With GGA-PBE, we obtain for ScIrGa (#62) (element: Sc) a Sc EFG V_zz of 1.45 10²¹ V/m², an asymmetry parameter of the electric field gradient at the scandium site of 0.30, a scandium-45 quadrupole coupling constant (QCC) of 7.70 MHz and a ν_NQR of the highest-frequency ⁴⁵Sc line of 1.64 MHz.